First-principles data

ordered Sn0.25Si0.25Ge0.5 (Pmc2_1), (0 1 0)-oriented surface, 14.2 Å slab, dangling bonds saturated with H
functional: r2SCAN
distance between the slab's top and bottom atomic planes, not counting H: 11.74 Å
shortest distance between non-H atoms: 2.393 Å

SiSn (P63mc), (11-20) surface, 4.2 Å film, hydrogen-capped
functional: r2SCAN
distance between the slab's top and bottom atomic planes, not counting H: 2.074 Å
shortest distance between non-H atoms: 2.578 Å

ordered Ge0.4Si0.6 (C2/c), (0 0 1)-oriented surface, 15.5 Å slab, dangling bonds saturated with H
functional: HSE06
distance between the slab's top and bottom atomic planes, not counting H: 14.91 Å
shortest distance between non-H atoms: 2.333 Å

SiGe (Fmmm), (110) surface, 12.7 Å film, hydrogen-capped
functional: HSE06
distance between the slab's top and bottom atomic planes, not counting H: 12.06 Å
shortest distance between non-H atoms: 2.338 Å

4H-germanium, (10-11)-oriented surface, 10.9 Å slab, dangling bonds saturated with H
functional: PBEsol
distance between the slab's top and bottom atomic planes, not counting H: 10.60 Å
shortest distance between non-H atoms: 2.435 Å

tin (P6_3/mmc), (0001)-oriented surface, 22.7 Å slab, dangling bonds saturated with H
functional: r2SCAN
distance between the slab's top and bottom atomic planes, not counting H: 19.83 Å
shortest distance between non-H atoms: 2.823 Å

ordered Sn0.25Ge0.75 (R3m), (11-20)-oriented surface, 4.2 Å slab, dangling bonds saturated with H
functional: r2SCAN
distance between the slab's top and bottom atomic planes, not counting H: 2.157 Å
shortest distance between non-H atoms: 2.431 Å

Ge2Si (I4_1/amd), (1 0 1)-oriented surface, 3.9 Å slab, dangling bonds saturated with H
functional: r2SCAN
distance between the slab's top and bottom atomic planes, not counting H: 2.812 Å
shortest distance between non-H atoms: 2.377 Å

SnGe2 (I-4m2), (100) surface, 6.3 Å film, hydrogen-capped
functional: r2SCAN
distance between the slab's top and bottom atomic planes, not counting H: 4.243 Å
shortest distance between non-H atoms: 2.438 Å

GeSi5 (P2_1/m), (0 1 0)-oriented surface, 3.9 Å slab, dangling bonds saturated with H
functional: HSE06
distance between the slab's top and bottom atomic planes, not counting H: 1.928 Å
shortest distance between non-H atoms: 2.339 Å

ordered Sn0.5Ge0.25Si0.25 (P2_1/m), (0 1 0)-oriented surface, 4.3 Å slab, dangling bonds saturated with H
functional: HSE06
distance between the slab's top and bottom atomic planes, not counting H: 2.126 Å
shortest distance between non-H atoms: 2.385 Å

Ge3Si (Pmc21), (010) surface, 6.9 Å film, hydrogen-capped
functional: HSE06
distance between the slab's top and bottom atomic planes, not counting H: 4.463 Å
shortest distance between non-H atoms: 2.391 Å

ordered Ge0.25Si0.75 (I-42d), (1 1 0)-oriented surface, 3.9 Å slab, dangling bonds saturated with H
functional: HSE06
distance between the slab's top and bottom atomic planes, not counting H: 1.940 Å
shortest distance between non-H atoms: 2.340 Å

GeSi2 (Pmna), (0 0 1)-oriented surface, 8.3 Å slab, dangling bonds saturated with H
functional: HSE06
distance between the slab's top and bottom atomic planes, not counting H: 6.904 Å
shortest distance between non-H atoms: 2.340 Å

Sn3GeSi2 (Cm), (010) surface, 8.5 Å film, hydrogen-capped
functional: r2SCAN
distance between the slab's top and bottom atomic planes, not counting H: 6.574 Å
shortest distance between non-H atoms: 2.385 Å

Sn3Ge4 (C2/m), (1 0 0)-oriented surface, 14.1 Å slab, dangling bonds saturated with H
functional: r2SCAN
distance between the slab's top and bottom atomic planes, not counting H: 13.39 Å
shortest distance between non-H atoms: 2.443 Å